Simulation summary

| Formula | Space group | Case | Method | Remark | Isotropic ¹⁷O hyperfine coupling a [MHz] | Axial ¹⁷O hyperfine coupling b (A∥ = a + 2b) [MHz] | Quadrupole coupling eQVzz/h of ¹⁷O [MHz] | Net spin on the atom (in its Voronoi cell) [electrons] |
|---|---|---|---|---|---|---|---|---|
| HfZrO4 | Pc | C_{O}–Ti_{Hf}, polar orthorhombic phase, Hf and Zr in alternate (001) planes, charge -1, spin 1/2, on the O site with 2 Hf and 1 Zr at a mean 2.11 Å, about C1 symmetry, nucleus: O with 1 Hf at 2.02 Å, 1 Ti at 2.09 Å and 1 Zr at 2.14 Å, 2.67 Å from the atom with the most spin | PBEsol on HSE06 geometries | this charge is never the stable one | -7.84 | -7.64 | 1.33 | 0.049 |